Computed values

[PET-OMAD-S (machine-learned potential)] Sc4Pt2Zn in R-3m, Ti substituting for Sc (11-fold site), 1 in 16: ΔE_sub = 0.9 eV
[PET-OMat-S (machine-learned potential)] RhPtSi in F-43m, no. 216, point defect Al_Pt, 1 in every 8 substituted: ΔE_sub = 0.7 eV
[HSE06+D3(BJ)] Zr2PS2 in R-3m, no. 166, point defect Se_S, 1 in every 14 substituted: ΔE_sub = 0.4 eV
[PET-MAD-S 1.6 (machine-learned potential)] SnGe2Si2 in P-1, no. 2, point defect Al_Sn, 1 in every 6 substituted: ΔE_sub = -0.1 eV
[N12] ZnWO4 in P2/c, no. 13, point defect Ca_Zn, 1 in every 4 substituted (remark: doubtful: it includes the strain energy of another functional's geometry): ΔE_sub = -3.5 eV
[PBEsol] CsCl-type TiRu, point defect Na_Ti, 1 in every 16 substituted: ΔE_sub = 3.8 eV
[r²SCAN+rVV10] RhNiAuIn in F-43m, no. 216, point defect Cd_Au, 1 in every 8 substituted: ΔE_sub = -0.4 eV
[MS1] CaIrPtSi2 in Cmme, no. 67, point defect Ag_Ir, 1 in every 6 substituted (remark: doubtful: it includes the strain energy of another functional's geometry): ΔE_sub = 1.8 eV
[r²SCAN+SOC] L12 Ni3Sn in Pm-3m, Re substituting for Sn, 1 in 8: ΔE_sub = 0.8 eV
[SevenNet-0 (machine-learned potential)] Pt5SnP in P4/mmm, no. 123, point defect Pd_Pt (11-fold site), 1 in every 20 substituted: ΔE_sub = -0.3 eV
[r2SCAN] Chevrel-phase Mo3Se4, point defect Ag_Mo, 1 in every 12 substituted: ΔE_sub = 2.0 eV
[OFR2] SrZrPI in R3m, no. 160, point defect Na_Sr, 1 in every 7 substituted (remark: doubtful: it includes the strain energy of another functional's geometry): ΔE_sub = 0.8 eV
[LDA] C15 TaCr2, point defect Sc_Ta, 1 in every 8 substituted (remark: doubtful: it includes the strain energy of another functional's geometry): ΔE_sub = 0.3 eV
[r²SCAN+SOC] Pt5Se6Te4 in P-3m1, no. 164, point defect Ga_Pt (next to 3 Se and 3 Te), 1 in every 20 substituted (remark: doubtful: it includes the strain energy of another functional's geometry): ΔE_sub = -0.1 eV
[r2SCAN] CaNi2Zn3 in P6/mmm, no. 191, point defect Cu_Ni, 1 in every 12 substituted: ΔE_sub = 0.3 eV
[rVV10] Mo2VSe2Te4 in P3m1, no. 156, point defect Sb_Se (site 1 of 2), 1 in every 8 substituted (remark: doubtful): ΔE_sub = 1.2 eV
[r2SCAN] W2NCl8 in P-1, no. 2, point defect C_N, 1 in every 4 substituted (remark: doubtful: it includes the strain energy of another functional's geometry): ΔE_sub = 2.1 eV
[LDA] TlSn2Br5 in Fmmm, no. 69, point defect In_Sn, 1 in every 8 substituted (remark: doubtful: it includes the strain energy of another functional's geometry): ΔE_sub = 0.8 eV
[PBEsol] Sc2Ga3AlN6 in C2/m, C substituting for N (next to 2 Al, 1 Ga and 3 Sc), 1 in 18: ΔE_sub = 3.9 eV
[LDA] ZnIn2SiO6 in R-3, no. 148, point defect Sn_Si, 1 in every 4 substituted (remark: doubtful: it includes the strain energy of another functional's geometry): ΔE_sub = 3.7 eV
[r2SCAN] In3Ga3As4Sb2 in Pmm2, no. 25, point defect Si_Sb (next to 4 In), 1 in every 4 substituted: ΔE_sub = 0.9 eV
[r²SCAN+D3(BJ)-ATM] La3CuSiS7 in P63, Bi substituting for S (site 2 of 3), 1 in 14 (remark: doubtful: it includes the strain energy of another functional's geometry): ΔE_sub = 4.5 eV
[MS-PBEl] TaNb2VN4 in P-6m2, no. 187, point defect Cr_V, 1 in every 4 substituted (remark: doubtful: it includes the strain energy of another functional's geometry): ΔE_sub = 1.9 eV
[PBEsol] YRu6As4 in P-6m2, no. 187, point defect Pb_As (9-fold site), 1 in every 12 substituted: ΔE_sub = 3.5 eV